First-principles data

Within r2SCAN, MgB2O4 (magnesium metaborate) (space group I-4) is found to have a net magnetization of 0.0 μB/atom.
Within r2SCAN+rVV10, AgTe2 (space group P-3m1) is found to have a net magnetization of 0.0 μB/atom.
hexagonal BaZrSe3 (space group P63/mmc) was studied in rev-vdW-DF2, where its net magnetization equals 0.0 μB/atom.
Within r2SCAN, PbLaOF3 (space group R3m) is found to have a net magnetization of 0.0 μB/atom.